DFT results

crystal; symmetry; system; method; result
Pb₂As₃O₆Br; P2₁/m, #11; -; DFT-r2SCAN; "strongest infrared line 614 cm-1; strongest infrared line's intensity 2063 km/mol; total infrared intensity 8221 km/mol; highest polar longitudinal frequency 784 cm-1"
Ag₂CaSiTe₄; I4̄2m, #121; positive charge carriers (holes); HSE06 + spin-orbit coupling; "Seebeck coefficient at 600 K (doping 1e+18 per cm³) 602 μV/K; Seebeck coefficient at 600 K (doping 1e+19 per cm³) 406 μV/K; Seebeck coefficient at 600 K (doping 1e+20 per cm³) 226 μV/K; Seebeck coefficient at 600 K (doping 1e+21 per cm³) 90 μV/K"